At the r2SCAN+rVV10 level, Tl2LaP2S7 in No. 12 shows a ΔHf of -0.9 eV/atom. At the r2SCAN+U level, LaMoO3 in No. 62 shows a ΔHf of -3.0 eV/atom. According to HSE, CsDyTe2 in R-3m has a ΔHf of -1.6 eV/atom. At the r2SCAN+rVV10 level, Rb4Ca3WO8 in No. 194 shows a ΔHf of -2.5 eV/atom. According to r²SCAN, Tc5Al4Ge6 in No. 79 has a ΔHf of -0.4 eV/atom. According to r²SCAN, ordered Hf0.75Zr0.25C in No. 65 has a ΔHf of -1.1 eV/atom. According to HSEsol, AgIn23Sb8S48 in No. 6 has a ΔHf of -0.5 eV/atom. According to HSE06+D3, ordered CaHg2.5Cd2.5O6HCl in No. 11 has a ΔHf of -1.2 eV/atom. At the r²SCAN level, Ba2Sc5Pt4Sb5S2 in No. 119 shows a ΔHf of -1.5 eV/atom. At the r2SCAN+rVV10 level, Sr5Nb2O10 in Pc shows a ΔHf of -3.2 eV/atom. At the r²SCAN level, PrPd3Be2 in P6/mmm shows a ΔHf of -0.7 eV/atom. According to HSE06+D3, ordered Ge0.0625Si0.9375C in No. 156 has a ΔHf of -0.3 eV/atom. At the r2SCAN+rVV10 level, Mn2Ta5S10 in No. 20 shows a ΔHf of -1.3 eV/atom. At the r²SCAN level, NaMoNi4Cu2 in I-4m2 shows a ΔHf of 0.1 eV/atom. According to HSE, NaSrLaWReO8(AsO4) in No. 82 has a ΔHf of -2.3 eV/atom. At the r²SCAN level, Y3AlO6 in No. 36 shows a ΔHf of -3.7 eV/atom.